{"formula": "orthorhombic Cd1 F3 H2 N1 Zn1", "sg": "Cmc2_1", "xc": "HSE06 hybrid DFT", "formation energy from the elements [eV/atom]": -1.5}
{"formula": "rhombohedral Cu3 La3 Sb4", "sg": "R-3m", "xc": "r²SCAN+rVV10", "formation energy from the elements [eV/atom]": -0.9}